Simulation summary

compound; symmetry; functional; remark; conduction-band effective mass [m_e]
Cd2SnS2Te; P3m1; DFT-r2SCAN; -; 0.28
Ag2SnSe2Te; Cmc21; DFT-HSE06; -; 0.10
Sr2HfSnO6; C2/m; r2SCAN+D3(BJ)-ATM; -; 0.40
CsRbAsBr5; Imm2; r2SCAN+D3(BJ); doubtful; 0.67
RbTaSCl4; C2; rVV10; -; 1.49
RbBeBr2Cl; Cmc21; DFT-r2SCAN; -; 0.40
FrCs3Pt2H4; Amm2; DFT-PBEsol; -; 0.58
Na2Al2P2S; C2/m; DFT-PBEsol; doubtful; 0.53